Calculated properties

NbCr2TiO8 in C222 | v2-sregTM | magnetic moment 0.42 μB/atom
MnPdLaGe2 in I-4m2, up-up-down spin configuration | r²SCAN | magnetic moment 0.27 μB/atom
Al2FeCr4O in P-3m1 | PBEsol | magnetic moment 0.25 μB/atom
TiYF6 in Fm-3m, (110)-plane biaxial strain: -1% | HSE06 | magnetic moment 0.12 μB/atom
CoCu2GeSe4 in I-42m | r²SCAN (remark: not the ground state) | magnetic moment 0.37 μB/atom
Heusler GaMnCo2, (001)-plane biaxial strain: +3.6% | optB88-vdW+SOC | magnetic moment 1.02 μB/atom [expt.: unstrained GaMnCo2 (cubic Heusler, Fm-3m): saturation moment per atom 1.01 μB]
VBaH6 in R-3 | r²SCAN | magnetic moment 0.13 μB/atom
Ni5PdPtMn in P4/mmm | PBEsol | magnetic moment 0.74 μB/atom